First-principles data

Within HSE06, GdYO4 [C2/m] (C2/m order with 64% unlike pairs) (remark: doubtful: it includes the strain energy of another functional's geometry) is found to have an energy relative to the Cm order of -0.631 meV/atom. Within HSE06, PbTaNbO₆ [P1̄, no. 2] (P1̄ chemical order, 33% hetero-pairs) is found to have an energy relative to the Cm order of -0.093 meV/atom. AgAlSeSO8 [C2/m] (C2/m order with 0% unlike pairs) was studied in PBEsol, where its energy relative to the Cm order equals 2.482 meV/atom. Y4N2STeSe [P-1] (P-1 order with 80% unlike pairs) was studied in r2SCAN, where its energy relative to the Cm order equals 1.409 meV/atom. Ge₂Bi₂Te₅ [P1, no. 1] (P1 chemical order, 61% hetero-pairs) was studied in PBEsol, where its energy relative to the Cm order equals -2.285 meV/atom. Ag₂HgSnS₃Se [Pm, no. 6] was studied in PBEsol, where its energy relative to the Cm order equals 69.33 meV/atom. Within SCAN, TaNbC2 [C2/m] (R-3m order) (remark: doubtful: it includes the strain energy of another functional's geometry) is found to have an energy relative to the Cm order of -1.444 meV/atom. Cu₂HgGeSe₃Te [Amm2, no. 38] was studied in BEEF-vdW (remark: doubtful: it includes the strain energy of another functional's geometry), where its energy relative to the Cm order equals 5.864 meV/atom.